Simulation summary

## Q³ α-cristobalite SiO2(101) surface (4.9 SiOH nm⁻²), band of the O-H stretch of OH bonded to Si (mixed with the O-H stretch of weakly hydrogen-bonded OH bonded to Si; one mode per cell) at the reacting site after the step O-SiMe3* + AlMe3 → O-AlMe2* + SiMe4 (earlier: SiMe3(NMe2) binds at O-H and loses NMe2 as HNMe2), cell area 1.6 nm²
DFT-PBEsol results
remark: not checked against measurements; the product may have lower forms
infrared intensity (per cell, field normal to the surface): 100 km/mol

## baddeleyite-type HfO2, tin at the hafnium position next to tungsten at the hafnium position, charge -1, spin 1/2, about C1 symmetry, nucleus: O with 2 Hf at 2.01 to 2.09 Å and 1 Sn at 2.09 Å, 3.85 Å from the atom with the most spin
hybrid DFT (HSE06) results
remark: this charge is never the stable one; may be spin-contaminated
isotropic ¹⁷O hyperfine coupling a: 67.9 MHz
axial ¹⁷O hyperfine coupling b (A∥ = a + 2b): 8.90 MHz
quadrupole coupling eQVzz/h of ¹⁷O: -2.63 MHz
field-gradient asymmetry η: 0.53
net spin on the atom (in its Voronoi cell): -0.057 electrons
net s spin on the atom (in its PAW sphere): -0.008 electrons